Formula; Space group; Case; Functional; Result
Zn₃Ni₂Rh; P4/mmm; (1 0 1) face, film 5.5 angstroms in thickness; AM05; density of states within about 0.2 eV of the Fermi energy 0.723 states/eV per atom
TiRh2Si; I4/mmm; (100) surface, 5.9 Å film; HSE12s+SOC; density of states within about 0.2 eV of the Fermi energy 0.358 states/eV per atom
Ag₂IrY₃; P3̄m1; (101̄0) face, film 4.3 angstroms in thickness; DFT (PBEsol); density of states within about 0.2 eV of the Fermi energy 0.867 states/eV per atom
Nb₂TiCN₂; I4/mmm; (1 1 0) face, film 6.5 angstroms in thickness; r2SCAN+SOC; density of states within about 0.2 eV of the Fermi energy 0.440 states/eV per atom
LaCu3Ge2; P63/mmc; (10-10) surface, 7.1 Å film; r2SCAN meta-GGA; density of states within about 0.2 eV of the Fermi energy 0.554 states/eV per atom
Ag₄Au₅; I4/mmm; (1 0 0) face, film 8.6 angstroms in thickness; HSE06 hybrid DFT; density of states within about 0.2 eV of the Fermi energy 0.253 states/eV per atom
Y₃PSe₂; P3̄m1; -; rev-vdW-DF2; density of states within about 0.2 eV of the Fermi energy 0.407 states/eV per atom
ordered Hf₀.₅Ti₀.₅WO₄; Immm; (0 0 1) face, film 3.4 angstroms in thickness; r2SCAN meta-GGA; density of states within about 0.2 eV of the Fermi energy 0.502 states/eV per atom
BaGeAs; P6̄m2; (112̄0) face, film 18.3 angstroms in thickness; r2SCAN+SOC; density of states within about 0.2 eV of the Fermi energy 0.248 states/eV per atom
NiNbAs; Pnma; (0 0 1) face, film 3.6 angstroms in thickness; DFT (PBEsol); density of states within about 0.2 eV of the Fermi energy 1.046 states/eV per atom
ZnCa; Pm3̄m; (1 0 1) face, film 10.2 angstroms in thickness; DFT-LDA; density of states within about 0.2 eV of the Fermi energy 0.852 states/eV per atom
NiZrSi; P4/nmm; -; DFT (PBEsol); "density of states within about 0.2 eV of the Fermi energy 0.588 states/eV per atom; shear modulus (VRH average) 95.70 GPa; aggregate Young's modulus Y (VRH) 241.6 GPa; elastic constant C11 271.2 GPa; elastic constant C12 100.7 GPa; elastic constant C13 119.0 GPa"
CuAuZr; P6̄m2; (112̄0) face, film 6.7 angstroms in thickness; r2SCAN+SOC; density of states within about 0.2 eV of the Fermi energy 0.997 states/eV per atom
Ti3In2; -; (10-11) film, about 8 Å thick ({411} on the underlying cubic axes), with Tl for the outermost In; HSE06 hybrid DFT; "density of states within about 0.2 eV of the Fermi energy 0.429 states/eV per atom; spin polarization near the Fermi level -15.94 %; largest local spin magnetic moment μ_spin 1.296 Bohr magnetons"
layered perovskite RuSr₂O₄; I4/mmm; (1 0 0) face, film 3.8 angstroms in thickness; r2SCAN meta-GGA; density of states within about 0.2 eV of the Fermi energy 0.705 states/eV per atom
SnPtRuSc; I4̄m2; (1 0 0) face, film 4.3 angstroms in thickness; r2SCAN+SOC; density of states within about 0.2 eV of the Fermi energy 0.342 states/eV per atom
AlGa₂Rh₄Y; R3̄m; (101̄0) face, film 3.7 angstroms in thickness; HSE12s; density of states within about 0.2 eV of the Fermi energy 0.366 states/eV per atom
Zn₂NiSc₃; P4/mmm; -; DFT-LDA; density of states within about 0.2 eV of the Fermi energy 0.798 states/eV per atom
L10 NiFe; -; (1 1 0) face, film 8.7 angstroms in thickness; DFT-LDA; "density of states within about 0.2 eV of the Fermi energy 0.904 states/eV per atom; spin polarization near the Fermi level -57.07 %; largest local spin magnetic moment μ_spin 2.852 Bohr magnetons"
Y6Rh5Pd; Cmmm; (010) surface, 21.5 Å film; HISS; density of states within about 0.2 eV of the Fermi energy 0.445 states/eV per atom
InAuHf; P6̄m2; (112̄0) face, film 11.7 angstroms in thickness; r2SCAN+rVV10; density of states within about 0.2 eV of the Fermi energy 0.682 states/eV per atom
VS₂; Cmce; sheet, 3-layer-thick film; rev-vdW-DF2; "density of states within about 0.2 eV of the Fermi energy 0.547 states/eV per atom; spin polarization near the Fermi level -32.52 %; largest local spin magnetic moment μ_spin 0.750 Bohr magnetons"
TiTe₂; R3̄m; sheet, 4-layer-thick film; r2SCAN+D3(BJ); density of states within about 0.2 eV of the Fermi energy 0.406 states/eV per atom
Au2Cu8Ge; C2/m; (110) surface, 9.6 Å film; HSE06 hybrid DFT; density of states within about 0.2 eV of the Fermi energy 0.279 states/eV per atom